Computed values

SnPbPo2 [R-3m] by MS2 (remark: doubtful: it includes the strain energy of another functional's geometry) → formation energy -0.2 eV/atom
nickel aluminum telluride (Ni6AlTe2) [Cm], neutral native Al interstitial, 36-atom cell, from the pure elements by r2SCAN+SOC (remark: doubtful: it includes the strain energy of another functional's geometry) → formation energy 0.4 eV
CrFe2AlC [P4/mmm], Os substituting for Fe, 1 in 12 by PBEsol+DMFT → largest lasting moment of a d shell in the paramagnet 1.341 μB, largest instantaneous moment of a d shell 2.335 μB
yttrium nickel silicide (Y3Ni2Si2) [Immm] by GGA-PBEsol → density of states within about 0.2 eV of the Fermi level 0.825 states/eV per atom
WMoSeTe3 [Pmn21], sheet, 1 layer by HSEsol (remark: doubtful) → ionization energy 5.4 eV
Ag5Cu3 [Pmm2], Mn substituting for Cu (site 2 of 2), 1 in 12 by GGA-PBEsol → substitution energy 0.6 eV
Ti2FeAl3 [P63/mmc], neutral Ti vacancy, 36-atom cell, from the pure elements by r²SCAN (remark: doubtful) → formation energy 3.0 eV
hafnium oxide (Hf2O) [Pnnm], (001) surface, 7.9 Å film by GGA-PBEsol → surface energy 2.1 J/m2
thorium iridium germanide (ThIr2Ge2) [P4/nmm], neutral vacancy on the Ir sublattice (5-fold site), 40-atom cell, from the pure elements by HSE06 (remark: doubtful: it includes the strain energy of another functional's geometry) → formation energy 2.2 eV
Bi2O2S(001) surface [Pnnm], 7.6 Å film by vdW-DF3-opt1 → calculated band gap 1.7 eV
hexagonal SnTi3, Ge at the Sn position, 1 in 6 by HSE06 (remark: doubtful: it includes the strain energy of another functional's geometry) → substitution energy -0.4 eV
Y5Ir3 intermetallic [Cc], neutral vacancy on the Ir sublattice (10-fold site), 32-atom cell, Y-rich by GGA-PBEsol → formation energy 0.7 eV
RaCd2P2 [P-3m1], (11-20) surface, 11.0 Å film by HSE06 → electron affinity 3.0 eV
Ga2AlN2P [P63mc], Hg substituting for Ga (3-fold site), 6.25% Hg by HSE06 → density of states within about 0.4 eV of the Fermi level 0.047 states/eV per atom
HgCdSSe [Cm], neutral vacancy on the Se sublattice (next to 3 Cd and 1 Hg), 32-atom cell, from the pure elements by HSE06 (remark: doubtful: it includes the strain energy of another functional's geometry) → formation energy 2.1 eV
In4HgTe3 [P2/c], Bi substituting for Te (site 2 of 3), 1 in 12 by MS-PBEl → density of states within about 0.4 eV of the Fermi level 0.376 states/eV per atom